Computed values

At the r2SCAN+D3(BJ)-ATM level, the (11-20) face of In5N3P2 (R3m) (5.6 Å film) shows an E_vac − E_VBM of 5.2 eV.

At the r2SCAN-L level, Sc2CoSi2 (P4/mbm) (remark: doubtful: it includes the strain energy of another functional's geometry) shows a formation enthalpy of -0.7 eV/atom.